Computed values

m-zirconia, Cu_Zr defect, charge -2, spin 1/2, about C1 symmetry, nucleus: O with 1 Cu at 1.91 Å and 2 Zr at 1.99 to 2.11 Å, 1.91 Å from the atom with the most spin / r²SCAN on HSE06 geometries / quadrupole coupling eQVzz/h of ¹⁷O -2.74 MHz / net spin on the atom (in its Voronoi cell) 0.072 electrons
alpha-alumina, Si_Al defect, charge 0, spin 1/2, about C3 symmetry, nucleus: O with 1 Si at 1.73 Å and 3 Al at 1.88 to 2.10 Å, 1.73 Å from the atom with the most spin, mean of 3 alike / DD-PBE0 on HSE06 geometries (remark: this charge is never the stable one; the sign means little, as η is near 1) / quadrupole coupling eQVzz/h of ¹⁷O -3.03 MHz
wurtzite ZnO in P63mc, As on O's site, charge 0, spin 1/2, about Cs symmetry, nucleus: O with 4 Zn at 1.96 to 1.98 Å, 3.3 Å from the atom with the most spin, mean of 2 alike / r²SCAN on HSE06 geometries / quadrupole coupling eQVzz/h of ¹⁷O -0.93 MHz / net spin on the atom (in its Voronoi cell) 0.029 electrons
beta-gallium oxide, O_i–Al_Ga complex, charge +1, spin 1/2, on the Ga site with 6 O at a mean 2.00 Å, about C1 symmetry, nucleus: O with 1 O at 1.31 Å and 2 Ga at 2.06 Å, part of the defect, 1.31 Å from the atom with the most spin / r²SCAN on HSE06 geometries / quadrupole coupling eQVzz/h of ¹⁷O -13.3 MHz / net spin on the atom (in its Voronoi cell) 0.394 electrons